DFT results

We ran MACE-MPA-0 (machine-learned potential) on Ba2IrZnS6 (Fm-3m) and found that its C11 is 56.46 GPa, its C12 is 50.56 GPa and its C44 is -8.32 GPa. We ran SevenNet-0 (machine-learned potential) on BaCdCu2P2 (P-3m1) and found that its C11 is 120.0 GPa, its C12 is 72.29 GPa, its C13 is 56.86 GPa, its C33 is 81.31 GPa and its C44 is 8.16 GPa.